According to r2SCAN+rVV10, the band of the bend of OH bonded to Si (mixed with the Si-O stretch of OH bonded to Si; one mode per cell) at the reacting site before the step O-HfCl3* + H2Se → O-HfCl2(SeH)* + HCl (earlier: HfCl4 binds at O-H and loses Cl as HCl) on α-cristobalite SiO2(101) slab bearing 4.9 single silanols (≡Si-OH) per square nanometer of surface (lateral cell size 1.6 nm²) has a share of the named motion in the band of 57 %.